Task: estimate the G₀W₀@r2SCAN + r2SCAN relaxation energies result for interstitial Pd in GaAl3P4 (P-43m) (an ordered alloy) (remark: a lower state may be missing; less sure for a partly filled d or f shell; a charge may not be stable; not converged with the cell's size; not checked against measurements).
Answer: transition level above valence band (+1/0) 0.07 eV